We ran r²SCAN+U+rVV10 on monoclinic NaSn2VBr8 in P2/m, no. 10 and found that its V-site μ_spin magnitude (incl. SOC) is 1.86 μ_B.

When tetragonal Ti5In2Sn in I4/mmm, no. 139 is calculated with r2SCAN meta-GGA, the Ti-site μ_spin magnitude (incl. SOC) is 0.58 μ_B.

We ran r2SCAN meta-GGA on orthorhombic Li2NpO3 in Cmmm, no. 65 and found that its Np-site μ_spin magnitude (incl. SOC) is 2.46 μ_B.

When KTl2TiCl6 in P-1 is calculated with r²SCAN+U+rVV10, the Ti-site μ_spin magnitude (incl. SOC) is 0.83 μ_B and the net spin magnetic moment including spin–orbit interaction is 1.00 μB per formula unit.

When trigonal Ce2AmO6 in P-3m1, no. 164 is calculated with r2SCAN meta-GGA, the Am-site μ_spin magnitude (incl. SOC) is 4.58 μ_B and the net spin magnetic moment including spin–orbit interaction is 4.83 μB per formula unit.

When NiPd6Au in P4/mmm is calculated with r2SCAN meta-GGA, the Ni-site μ_spin magnitude (incl. SOC) is 1.13 μ_B and the net spin magnetic moment including spin–orbit interaction is 2.71 μB per formula unit.

When tetragonal Mn2Pt9Sb in P4/mmm, no. 123 is calculated with r2SCAN meta-GGA, the Mn-site μ_spin magnitude (incl. SOC) is 4.12 μ_B.

When triclinic KHgCo2Cl8 in P-1, no. 2 is calculated with r²SCAN+U+rVV10, the Co-site μ_spin magnitude (incl. SOC) is 2.66 μ_B.

We ran r²SCAN+U on trigonal Ba3Al2PuO8 in P-3m1, no. 164 and found that its Pu-site μ_spin magnitude (incl. SOC) is 3.37 μ_B and its net spin magnetic moment including spin–orbit interaction is 3.84 μB per formula unit.

We ran r2SCAN meta-GGA on monoclinic BiCu2RuO6 in C2/c, no. 15 and found that its Cu-site μ_spin magnitude (incl. SOC) is 0.47 μ_B, its Ru-site μ_spin magnitude (incl. SOC) is 1.29 μ_B and its net spin magnetic moment including spin–orbit interaction is 0.99 μB per formula unit.

When monoclinic FeIrSb6 in C2/m, no. 12 is calculated with r²SCAN+rVV10, the Fe-site μ_spin magnitude (incl. SOC) is 1.49 μ_B.

We ran r2SCAN meta-GGA on orthorhombic CoNi14Pt in Amm2, no. 38 and found that its Co-site μ_spin magnitude (incl. SOC) is 2.05 μ_B, its Pt-site μ_spin magnitude (incl. SOC) is 0.38 μ_B and its net spin magnetic moment including spin–orbit interaction is 12.82 μB per formula unit.